Simulation summary

When Cs<sub>3</sub>Au<sub>3</sub>Bi<sub>2</sub> (R-3m) is calculated with DFT-r2SCAN, the D<sub>calc</sub> is 7.55 g cm⁻³, the decomposition energy ΔE<sub>d</sub> (compound minus competing phases) is -19 meV atom⁻¹ and the cohesion energy is 2.59 eV/atom.
We ran DFT-r2SCAN on CaSn(BO3)2 (R-3) and found that its D<sub>calc</sub> is 4.17 g cm⁻³, its decomposition energy ΔE<sub>d</sub> (compound minus competing phases) is -16 meV atom⁻¹ and its cohesion energy is 6.11 eV/atom. In experiments on it, the density is 4.189 g/cm³ (nordenskiöldine, X-ray density from cell).